compound  space group  system  theory  remark  change in relaxed work of separation per Ni atom (bulk-to-surface segregation energy, negative if embrittling) [eV]  relaxed (W_sep − W_sep,pure)/W_sep,pure [%]
Ir  #225  cleavage through a sheet of Ni on Ir sites in the (111) plane, nickel sheet concentration 3.91/nm², equivalent to 1 in every 4 primitive planar cells, neutral supercell, split at an interlayer distance of 2.22 Å  RPBE on rescaled r2SCAN geometries  the same calculation in r2SCAN missed its lab check; may be of another magnetic state  -0.03  -0.4